Simulation summary

novgorodovaite (CaCH2O3Cl), (001) biaxial strain, ε_∥ = +2%, ε_⊥ = 0 by GGA-PBEsol (remark: doubtful) -> electron effective mass m* 2.72 m_0
Ga3AsP2O12 (C2), +0.8% equibiaxial strain in (001) by GGA-PBEsol -> electron effective mass m* 0.59 m_0
W2SrBaO8 (I-4) by GGA-PBEsol (remark: doubtful) -> electron effective mass m* 1.92 m_0
MgO (P42/mnm) by GGA-PBEsol -> electron effective mass m* 0.35 m_0
beta-silicon nitride (P63/m) by optB88-vdW -> electron effective mass m* 0.50 m_0 [experimental value: Si3N4 (amorphous): electron mass = 0.5 m_e (film, approximate value)]
Ga3PAs2 (P63mc), +1.6% equibiaxial strain in (10-10) by GGA-PBEsol -> electron effective mass m* 0.04 m_0
InB7N8 (Cmm2), under 2 GPa pressure by optB86b-vdW -> electron effective mass m* 0.81 m_0
silica (SiO2) (P6222), +0.8% equibiaxial strain in (11-20) by GGA-PBE -> electron effective mass m* 0.52 m_0 [experimental value: SiO2 (amorphous): electron mass = 0.5 m_e (film, tunnelling effective mass, thermally grown thin oxide, Fowler-Nordheim tunnelling)]
AlBN2 (P-6m2), under 4 GPa pressure by LDA (VWN) -> electron effective mass m* 0.58 m_0
wurtzite aluminum phosphide, (11-20) biaxial strain, ε_∥ = -3.6%, ε_⊥ = 0 by WC -> electron effective mass m* 0.32 m_0
Sn2Zr2S7Se (P3m1) by r2SCAN+D3(BJ) -> electron effective mass m* 0.63 m_0
MgSnO2, two-dimensional crystal by GLLB-SC -> electron effective mass m* 0.74 m_0
CsMgF3 (Pm-3m), +1.5% uniaxial strain along [111] by WC -> electron effective mass m* 0.43 m_0
beta-sodium disulfide, +3% equibiaxial strain in (0001) by r²SCAN -> electron effective mass m* 0.65 m_0
Sn2AlAgK4 (C2/m) by DFT-LDA (remark: doubtful: the gap is so narrow that the bands may be inverted) -> electron effective mass m* 0.29 m_0
ZrHfGe2O8 (Amm2), in the HfZrTi2O8 lattice by SCAN -> electron effective mass m* 0.25 m_0